First-principles data

BaPbTiSnO6 (F-43m) | PBE | enthalpy of formation: -2.21 eV per atom
ordered GeS0.5Se0.5 (Pmc21), isolated sheet, number of layers: 1 | LDA (remark: doubtful: it includes the strain energy of another functional's geometry) | enthalpy of formation: -0.16 eV per atom
Mg2CdCu3O6 (Cm) | MACE-MPA-0 (machine-learned potential) | enthalpy of formation: -1.34 eV per atom
Ge5Si (I-4m2) | SevenNet-l3i5 (machine-learned potential) | enthalpy of formation: 0.00 eV per atom